Simulation summary

Formula, Method, Energy from the start [eV]
"Si: silicon with 2 C and 1 H added, and 2 Si removed, in charge state +1, structure c23e7e", PBEsol, -2.23